DFT results

HCOOH* dissociating to HCO* + OH* on Rh(211) carrying 1.7 preadsorbed (Cp) per square nanometre, surface cell area 1.78 nm²
functional: r²SCAN+rVV10//rev-vdW-DF2
remark: the same calculation in rev-vdW-DF2 missed its lab check on clean surfaces' barriers; the search may have missed a lower arrangement of the layer; any barrier to entering the layer is left out; the slab's lower magnetic state isn't used
transition-state energy referenced to the vapour-phase reactant: -0.61 eV

pre-reaction complex of the gas-phase ligand exchange Co(CH$_{2}$CHCH$_{2}$)(CO)$_{3}$ + AlI$_{3}$ → CoI(CO)$_{3}$ + Al(CH$_{2}$CHCH$_{2}$)I$_{2}$, spin multiplicity 1
functional: ωB97X-D3(BJ)
entropy relative to the separated reactants at 298 K and 1 bar: -198.6 J/(mol K)
additional inter-reactant Co–Al bond distance: 2.58 Å
Mayer bond order of the additional Co–Al bond between the two reactants: 0.41
overall charge on the first reactant's atoms by Hirshfeld (stockholder) partitioning: 0.35 e

amorphous In-Zn-O with In:Zn = 2:1, O atom (bonded to 2 In and 2 Zn at 2.03 to 2.24 Å), non-defective cell, melt-quench realization 8
functional: HSE06 on r²SCAN geometries
remark: such values missed their lab check; a learned potential made the glass; the sign means little, as η is near 1
C_Q(¹⁷O): 4.39 MHz

amorphous Ga-Zn oxide (Ga:Zn = 1:5), Zn atom (with a share of the trapped electrons; neighbours O at 1.99, 2.15 and 2.16 Å; nearest metal Zn at 2.76 Å; 1.79 Å from the defect) at an O vacancy (charge 0; the missing O was bonded to 4 Zn; nearest metals Zn at 1.5 Å, Zn at 1.8 Å, Zn at 1.9 Å, Zn at 2.5 Å and Zn at 3.3 Å)
functional: LAK on r²SCAN geometries
remark: such values missed their lab check; a learned potential made the glass
zinc-67 quadrupolar coupling C_Q: 19.5 MHz
η$_{Q}$: 0.76